DFT results

compound	space group	method	result
Ni3CuGe2	Imma	r2SCAN	average Bader charge of Ni -0.13 e; average Bader charge of Cu 0.10 e; average Bader charge of Ge 0.14 e
ThI2Cl2	C2/m	r²SCAN+rVV10	Cl quadrupolar coupling constant CQ (absolute value) 8.82 MHz; highest Cl NQR frequency 4.50 MHz
Pa3LiNa4Se8	R-3m	r²SCAN+rVV10	plasma frequency 0.90 eV; rms band velocity at the Fermi level 1.39 ×10⁵ m/s; product of resistivity and mean free path 90.3 ×10⁻¹⁶ Ω m²; minimum unscreened plasma frequency 0.58 eV; maximum plasma frequency 1.02 eV; electrical resistivity times electron mean free path (ρ·λ) for transport along the best axis 70.3 ×10⁻¹⁶ Ω m²
C36H26N8	P-1	HSE06	computed Eg 2.5 eV
PtCa2SrBa	P4/mmm	r2SCAN	nearest-neighbour Ca–Pt distance 2.90 angstrom; nearest-neighbour Sr–Pt distance 3.01 angstrom; nearest-neighbour Ba–Sr distance 4.10 angstrom
In3Mg4	P63/m	r2SCAN	plasma frequency 6.20 eV; rms band velocity at the Fermi level 9.04 ×10⁵ m/s; product of resistivity and mean free path 12.4 ×10⁻¹⁶ Ω m²; minimum unscreened plasma frequency 6.08 eV; maximum plasma frequency 6.42 eV; electrical resistivity times electron mean free path (ρ·λ) for transport along the best axis 11.2 ×10⁻¹⁶ Ω m²
AlTi2Si3	Amm2	r2SCAN	atomic volume 15 Å³ per atom
Cr5O10P2	P-1	r²SCAN+U	pressure derivative of the band gap -121 meV/GPa; computed band gap volume deformation potential 5.23 eV; computed logarithmic volume derivative of the minimum direct bandgap 5.23 eV; fractional change in magnetic moment per fractional change in volume 0.17; incompressibility K 43.1 GPa
RuHfB4	Cmmm	r2SCAN	average Bader charge of Hf 1.99 e; average Bader charge of Ru -0.08 e; average Bader charge of B -0.48 e
Ca4MgPd5	P4/mmm	r2SCAN	mean Bader atomic volume of calcium 13.3 Å^3; mean Bader atomic volume of magnesium 6.2 Å^3; mean Bader atomic volume of palladium 28.8 Å^3
CaIn2HfO6	R3	r2SCAN	Hf quadrupolar coupling constant CQ (absolute value) 881 MHz; highest Hf NQR frequency 189 MHz
Sr3CuIrO6	C2/c	r2SCAN	Cu 3d electron count per atom (filled states) 9.3; centroid of the occupied Cu 3d PDOS (E_VBM = 0) -3.11 eV; Ir 5d electron count per atom (filled states) 6.7; centroid of the occupied Ir 5d PDOS (E_VBM = 0) -3.65 eV; O 2p electron count per atom (filled states) 5.1; centroid of the occupied O 2p PDOS (E_VBM = 0) -3.69 eV